1. ordered HgTe$_{0.5}$Se$_{0.5}$ (space group P3$_2$21, #154): r²SCAN+rVV10 volumetric mass density 8.81 g/cm³, decomposition energy ΔE$_d$ (compound minus competing phases) 14 meV atom⁻¹, crystal binding energy relative to isolated atoms 1.87 eV atom⁻¹